At the RPBE//rev-vdW-DF2 level, the surface reaction MoF(ads) + H(ads) → Mo(ads) + HF(ads) on Mo(110) (remark: the saddle is only one stage's, and another may be higher; DFT didn't follow the whole path; the top lies below the separated reactants or products) shows an activation barrier from the separately adsorbed reactants of 1.79 eV. At the r²SCAN+rVV10 level, one H2O molecule in amorphous SiO2 (at one cell's lowest site, centred 1.93 Å from the nearest atom of the undisturbed glass, closest contact H to O 1.65 Å) (remark: not checked against measurements; a learned potential made the glass) shows a solution energy (from the free gas, negative if bound) of -0.53 eV and a zero-point correction to the solution energy of 0.15 eV. At the r²SCAN level, an O atom (bonded to 3 In and 1 Ga; 2.51 Å from the defect) at interstitial H (charge -1; as H on metal; nearest metals In at 1.9 Å, In at 2.0 Å, Ga at 2.8 Å, Ga at 3.0 Å and In at 3.1 Å) in amorphous oxide with a metal composition of In:Ga:Zn = 10:1:1 (remark: such values missed their lab check; a learned potential made the glass; usually not the lowest form at this charge; the sign means little, as η is near 1) shows a quadrupole coupling C_Q of ¹⁷O of 2.46 MHz and a field-gradient asymmetry η of 0.91. At the ωB97M-V//ωB97X-D3(BJ) level, MoCl$_5$(NCO)(g) dissociating to MoCl$_5$(g) and NCO(g) (remark: not checked against measurements; far from the other functionals) shows a bond dissociation energy at 0 K of 1.26 eV. At the r²SCAN level, an O atom (bonded to 2 In and 1 Ga; 2.65 Å from the defect) at an O vacancy holding one H (charge -1; as H on metal; the missing O was bonded to 1 In and 2 Zn; nearest metals Zn at 1.9 Å, In at 2.4 Å, Zn at 2.8 Å, Ga at 3.2 Å and Ga at 3.4 Å) in a-InGaZnO$_4$ at a low density of 5.24 g/cm³ (remark: not checked against measurements; a learned potential made the glass; metals trap two of the electrons, and in HSE06 such forms are almost never as stable as charge +1; without the cell's charged background, about 0.2 eV higher per unit of positive charge; with the core hole its sign may differ) shows an initial-state O 1s binding-energy shift (relative to its element's mean in the defect-free film) of 0.23 eV and an initial-state O 1s binding-energy shift (relative to the same atom without the defect) of 0.36 eV. At the harmonic transition-state theory on RPBE//rev-vdW-DF2 level, the reaction SiFI3* → SiI3* + F* on Si-terminated NbSi2(10-12) (remark: the path may rise further; only an estimate, as no saddle converged; the reactant is unbound in this method, so this means little) shows a log10 of the forward rate constant in s⁻¹ (200 °C) of 8.5, a log10 of the forward rate constant in s⁻¹ (300 °C) of 9.2 and a log10 of the forward rate constant in s⁻¹ (400 °C) of 9.7. At the HSE06 level, Zn substituting for Si (Zn$_{Si}$) in 4H-SiC (4H polytype, charge +1, spin 3/2, on the hexagonal site of Si, about C3v symmetry, nucleus: C with 4 Si at 1.88 to 1.89 Å, 2.95 Å from the atom with the most spin, mean of 3 alike) shows a principal ¹³C hyperfine value (smallest in size) of 1.34 MHz, a principal ¹³C hyperfine value (middle in size) of 1.52 MHz, a principal ¹³C hyperfine value (largest in size) of 6.71 MHz and a core-polarization part of the isotropic ¹³C hyperfine coupling of -1.90 MHz. At the r²SCAN level, Ca and Si co-doped wurtzite AlN (8.33% and 8.33% of cation sites, respectively) (stress-free, one quasi-random Al40Ca4Si4N48 cell) (remark: not checked against measurements) shows a lattice constant a of 3.145 Å and a lattice constant c of 5.042 Å. According to RPBE ΔSCF on r²SCAN+rVV10 geometries, a Cl atom (in CH3AlCl; bonded to Al, and to Rh of the surface) of reacted AlMe2Cl (split into CH3AlCl (on Rh) and CH3 (on Rh)) on pristine rhodium (111) substrate (coverage 1.01 per nm²) (remark: not checked against measurements; other products may be lower) has a core-level Cl 2p3/2 binding-energy shift (relative to Cl bonded to Al in gaseous AlMe2Cl, after adding the adsorbate-free surface's work function) of -1.78 eV. According to PBE0-D3(BJ)//ωB97X-D3(BJ), electron-impact cracking of GeCl$_2$Br gas to GeCl$_2$⁺ + Br + 2e⁻ (remark: not checked against measurements) has a thermochemical threshold energy at 0 K of 11.54 eV. At the RPBE//r²SCAN+rVV10 level, the reaction Al* + 3 F* + CH4(g) → Al vacancy + AlF2(CH3)(g) + HF(g) at a top Al atom (originally bonded to 4 F and 2 O) on AlOF in the amorphous phase (in a rebuilt form of the surface, 1.39 nm² cell) (remark: r2SCAN+rVV10 missed its lab check on which materials etch; one site of one small amorphous model) shows an overall reaction energy per atom removed of 4.67 eV. According to transition-state theory on r²SCAN+rVV10, the reaction Si-H + CH3OH → Si-OCH3 + H2 of one molecule with one Si-H bond in hydrogenated amorphous silicon nitride (SiN:H) with 20% H (modelled as Si44N62H26) (at one 1.47 Å bond picked as typical, with the attacked Si bonded to H at 1.47, N at 1.70, N at 1.73 and N at 1.78 Å, and the leaving H to 1 Si) (remark: not checked against measurements; the glass is a bond-switching model; no tunnelling or back reaction) has a log10 of the prefactor in s⁻¹ (including the zero-point term, 25 °C) of 14.4, a log10 of the rate constant in s⁻¹ (once the molecule is beside the bond, 400 °C) of 1.6, a log10 of the rate per bond in s⁻¹ (in equilibrium with the gas at 1 bar, 400 °C) of -11.7, a log10 of the prefactor in s⁻¹ (including the zero-point term, 400 °C) of 13.2, a log10 of the rate constant in s⁻¹ (once the molecule is beside the bond, 900 °C) of 6.2 and a log10 of the rate per bond in s⁻¹ (in equilibrium with the gas at 1 bar, 900 °C) of -5.3. According to r²SCAN+rVV10, N on Se's site in wurtzite CdSe [P63mc] has a unpaired electrons (charge 0) of 1 and a unpaired electrons (charge -1) of 0.0. According to scalar-relativistic CCSD(T), a single gas-phase pair of neutral Ru and Hg atoms (lowest electronic state found, relative to the separate atoms) (remark: not checked against measurements) has an interaction energy (0.4 Å apart) of 7957.3 eV, an interaction energy (1 Å apart) of 279.2 eV, an interaction energy (1.1 Å apart) of 179.0 eV, an interaction energy (1.2 Å apart) of 117.4 eV, an interaction energy (1.3 Å apart) of 77.82 eV and an interaction energy (1.4 Å apart) of 51.77 eV. At the PBEsol (partly with r²SCAN force constants) + T-matrix and Boltzmann transport level, the Zn interstitial (Zn$_{i}$) in beta-Si$_3$N$_4$ [P6$_3$/m] (charge +2, no free-carrier scattering, 1e20 defects/cm³, averaged over directions) (remark: the same calculation in r2SCAN missed its lab check on dopants that give free carriers; the defect's scattering is probably a little low; this method makes the pure crystal's conductivity far too high; a defect's relative effect may be much too large; rough, as an atom is too loosely held to be harmonic) shows a reduction of the lattice thermal conductivity at 300 K of 35 %. At the rev-vdW-DF2 level, an ordered monolayer of the thiol C8H18S (R-SH → RS* + H*, R = octyl, H* on a surface anion) on pristine anatase TiO$_2$(101) (3.45 molecules per nm², 2 per cell) (remark: this kind of calculation missed its lab check; such changes were mostly too negative; protons moved, so the layer isn't quite the equation's product) shows a change in work function on coating (the step in the vacuum level, with no band bending) of -1.54 eV. At the HSE06 + Boltzmann transport with a constant mean free path level, orthorhombic B4 Nb3 [Immm] (r2SCAN structure, axes a < b < c) (remark: the same calculation in r2SCAN missed its lab check) shows an apparent carrier density from the size of the mean Hall coefficient at 295 K of 5.03 ×10²² cm⁻³ and a Hall mobility at 295 K per nm of mean free path of 1.16 cm²/(V s). At the HSE06 on r²SCAN geometries level, an O atom (neighbours Zn at 1.99 Å (which has 4 O), In at 2.07 Å (5 O), In at 2.24 Å (6 O); 2.63 Å from the defect) at interstitial H (charge -1; as H on metal; nearest metals In at 1.7 Å, In at 2.1 Å, Zn at 2.5 Å, In at 3.2 Å and In at 3.4 Å) in amorphous In-Ga-Zn oxide (In:Ga:Zn = 2:1:1) (remark: such values missed their lab check; a learned potential made the glass; usually not the lowest form at this charge; includes a lasting rearrangement of the glass) shows a quadrupole coupling C_Q of ¹⁷O of -3.03 MHz and a field-gradient asymmetry η of 0.77. At the r²SCAN level, a Ga atom (neighbours O at 1.80, 1.82, 1.83 and 1.94 Å; nearest metal Ga at 3.13 Å; 2.49 Å from the defect) at interstitial H (charge +1; as a hydroxyl; nearest metals Ga at 2.5 Å, Zn at 2.5 Å, In at 3.0 Å, Ga at 3.4 Å and In at 3.4 Å) in amorphous In-Ga-Zn oxide (In:Ga:Zn = 1:4:1) (remark: such values missed their lab check; a learned potential made the glass) shows a quadrupole coupling C_Q of ⁷¹Ga of 17.7 MHz and a field-gradient asymmetry η of 0.43. According to transition-state theory on optB88-vdW//r²SCAN+rVV10, tricarbonyl(trimethylenemethane)ruthenium adsorbed on a full inhibitor layer of (dimethylamino)trimethylsilane (bound by SiMe3(NMe2) + H* → SiC3H9* + C2H7N; 2.7 per nm²), less one molecule per cell, on non-crystalline Al$_2$O$_3$ with 7.2 surface OH groups per square nanometer (1.11 nm² cell, gas at 10 Pa) (remark: not checked against measurements; one patch of a glass that a learned potential made; the slab has a lower form; with estimated vibrations) has a log10 of the equilibrium fractional coverage by the intact molecule, ignoring reactions (250 °C) of -5.3. At the r²SCAN level, an O atom (bonded to 2 In and 2 Zn; 3.02 Å from the defect) at an O vacancy holding one H (charge +1; as H on metal; the missing O was bonded to 3 In and 1 Zn; nearest metals Zn at 1.7 Å, In at 2.2 Å, In at 2.5 Å, In at 2.6 Å and In at 3.4 Å) in amorphous In-Ga-Zn oxide (In:Ga:Zn = 3:1:2) (remark: such values missed their lab check; a learned potential made the glass; includes a lasting rearrangement of the glass) shows a quadrupole coupling C_Q of ¹⁷O of 3.20 MHz and a field-gradient asymmetry η of 0.61. According to HSE06, an O_3≡Si• defect near the SiO$_2$/Si(001) interface (model 2) (2.6 Å into the amorphous SiO2 from interface 1, total charge 0, reaction: Si• + H2 → Si-H + H) (remark: one path at one site in one model; the products have a lower arrangement; this method missed its lab check) has an energy of the final state relative to the neutral dangling bond alone and H2 in the gas of 0.46 eV. According to r²SCAN-D4//ωB97X-D3(BJ), Ir(CO)(PH$_3$)(g) dissociating to Ir(CO)(g) and PH$_3$(g) (remark: not checked against measurements) has a bond dissociation energy at 0 K of 1.84 eV. According to HSE06 on r²SCAN geometries, an O atom (bonded to 3 Ga; 3.70 Å from the defect) at an O vacancy holding one H (charge -1; as H on metal; the missing O was bonded to 4 Ga; nearest metals Ga at 1.2 Å, Ga at 1.5 Å, Ga at 3.2 Å, Ga at 3.4 Å and Ga at 3.4 Å) in non-crystalline Ga$_2$O$_3$ (remark: such values missed their lab check; a learned potential made the glass; metals trap two of the electrons, and in HSE06 such forms are almost never as stable as charge +1) has a quadrupole coupling C_Q of ¹⁷O of 5.82 MHz.